DFT results

PbCd3S4 [Cm], Cl substituting for S (next to 3 Cd), 1 in 16 by r2SCAN -> unit-cell parameter a 15.05 Å, b 4.250 Å, unit-cell edge length c 6.957 Å, doped-site bond distance d$_{avg}$, averaged over the 3 nearest neighbours 2.701 Å, per-atom volume change ΔV/V$_{0}$ 1.635 %
AgHg$_{2}$InSe$_{2}$S$_{2}$ [Fmm2] by SCAN (remark: doubtful: it includes the strain energy of another functional's geometry) -> E$_{form}$ -0.34 eV atom⁻¹
In$_{2}$GaPSb$_{2}$ [I-4m2] by r2SCAN -> unit-cell parameter a 4.387 Å, unit-cell edge length c 18.57 Å
AlB2-type ScB$_{2}$ [P6/mmm], Sr replacing Sc, 25% Sr-doped by SG4 -> D(E) averaged from about 0.4 eV below to about 0.4 eV above E$_{F}$ 0.358 states/eV per atom